Compound, Space group, System, Functional, Remark, Result
TiNbZn₆, P4/mmm, -, GAM, -, V/N 15.5 A^3/atom
TaTiMo₂, Cmmm, -, r²SCAN, -, electronic DOS in a window of about ±0.2 eV centered on the Fermi energy 1.073 states/eV per atom; ⟨v_F⟩ 4.097 10⁵ m/s; intraband plasma frequency ω_p (isotropic average) 6.643 eV; orientation-averaged ρλ product 6.070 10⁻¹⁶ Ω m²
scandium oxysulfide, P3̄m1, -, PBEsol, -, C13 97.27 GPa; C33 246.3 GPa; C44 95.56 GPa; Poisson's ratio (Voigt–Reuss–Hill average) 0.275; isotropic aggregate V_P 8.093 km s⁻¹; transverse acoustic velocity v_T in polycrystalline form 4.506 km s⁻¹
SrGa₂S₂Se₂, Cccm, -, HSE06, -, V/N 25.7 A^3/atom
LiPd₂Sn, Fm3̄m, -, HSE06, without LO-TO splitting, highest optical phonon frequency at Γ 351 cm^-1
AgSnF6, P-1, -, r²SCAN, -, min. optical phonon freq. at Γ (imag. as negative) 84.32 cm^-1
NbCoMo₄, Cmm2, "(001) biaxial strain, ε = +0.8%", r²SCAN, -, min. optical phonon freq. at Γ (imag. as negative) -40.05 cm^-1
CuGa3As2Se2, P-4m2, -, vdW-DF3-opt1, -, V/N 22.3 A^3/atom
SrCaAu₂Zn, Imm2, uniaxial strain ε = -1% along [001], r²SCAN, -, calculated band-gap energy 0.00 eV
K₂ZnO₂, Ibam, -, optB86b-vdW+U, -, calculated band-gap energy 2.47 eV
InAl₃P₂As₂, R3m, -, r2SCAN+D3(BJ)-ATM, -, mean clamped-ion dielectric constant 8.297; directionally averaged long-wavelength refractive index 2.880; optical birefringence (extraordinary minus ordinary) 0.025
Hg₂Ga₂S₃Te, P3m1, external pressure of 1 GPa, LDA, -, V/N 24.2 A^3/atom
Hg₃SSeTe, Imm2, -, LDA, -, ΔH_f -0.17 eV atom⁻¹
Zn₂CdHgS₃Se, Pm, "(001) biaxial strain, ε = -1.2%", PET-OMAD-S (machine-learned potential), without LO-TO splitting, highest optical phonon frequency at Γ 319 cm^-1
AlB2, P6/mmm, -0.5% uniaxial strain along [0001], OFR2, -, electronic DOS in a window of about ±0.2 eV centered on the Fermi energy 0.122 states/eV per atom; ΔE vs. the undeformed cell 0.324 meV per atom; uniaxial stress (tension positive) -2.262 GPa
SrPbAlTaO₆, F4̄3m, -, WC, doubtful: it includes the strain energy of another functional's geometry, alloy formation enthalpy from the Fm3̄m parent compounds Sr₂AlTaO₆ and Pb₂AlTaO₆ -0.470 meV per atom